Calculated properties

## Ba2CoReO6 (Fm-3m)
GGA-PBEsol results
remark: not the ground state
maximum site-projected spin moment: 2.263 μB

## tetragonal RhAg₈ (I4/mmm), (110) face, thickness t = 12.0 Å
r²SCAN results
avg. NN distance rNN: 2.815 angstrom
film thickness (nucleus to nucleus): 10.03 angstrom
shortest interatomic distance d_min: 2.789 angstrom

## orthorhombic Sc₄Li₂AlGa₃ (Amm2)
GGA-PBEsol results
formation energy from the elements: -0.41 eV/atom

## tetragonal RbNa₂SbO₄ (I4̄2m)
r2SCAN+D3(BJ)-ATM results
theoretical energy band gap: 3.38 eV

## ScHf2N3 (P-3m1), (10-10) surface, 5.5 Å film
GGA-PBEsol results
D(E) averaged from about 0.2 eV below to about 0.2 eV above EF: 0.457 states/eV per atom

## tetragonal Rh₄Co₅ (I4/mmm), (110) face, thickness t = 10.8 Å
rMS-RPBEl results
D(E) averaged from about 0.2 eV below to about 0.2 eV above EF: 1.116 states/eV per atom
spin polarization ratio near the Fermi energy: -23.23 %
maximum site-projected spin moment: 2.005 μB

## tetragonal Ru₂CoAl₃ (P4/nmm)
r²SCAN results
unit cell dimension a: 4.145 angstrom
c: 8.839 angstrom

## Pt₃AgCu₈, (001) surface slab, film thickness ~13 Å, {111}-oriented with respect to the parent cubic axes, Ir in place of the outermost Cu
HISS results
remark: doubtful: the cells may differ in a second way, such as a distortion that only some of them made, so their differences needn't come from the stated change
electron work function: 5.63 eV